Simulation summary

With RPBE//rev-vdW-DF2, we obtain for the reaction Ru(acac)3* → Ru(CH3C(O)CHC(CH2)O)(acac)2* + H* on Ru(0001) precovered with 1.3 acac per nm² (1.59 nm² cell, acac: acetylacetonate) (remark: any barrier to entering the layer is left out) an apparent activation barrier, referenced to the gas-phase reactant of 2.43 eV. With optB88-vdW//rev-vdW-DF2, we obtain for Al(CH3)2Br* → Al(CH3)2* + Br* on Mo(110) (remark: the same calculation in rev-vdW-DF2 missed its lab check; an earlier saddle may be higher; a reactant or product has no intact minimum) an apparent activation barrier, referenced to the gas-phase reactant of -2.37 eV. Calculations on the surface reaction N2(ad) → 2 N(ad) on Ir(111) with coadsorbed NH (3.9 nm⁻²) (surface cell area 1.03 nm²) with rev-vdW-DF2 (remark: this method missed its lab check on clean surfaces' barriers; the barrier may be far too high, as the path may not begin at the reactant's lowest pose; counts from the reactant's rearranged layer; the top may be too high, as its layer is in a higher form than the reactant's; the search may have missed a lower arrangement of the layer) yield an apparent activation barrier, referenced to the gas-phase reactant of 2.32 eV and a transition-state destabilisation relative to the clean surface, both energies referenced to the gas (positive = less stable) of 0.50 eV.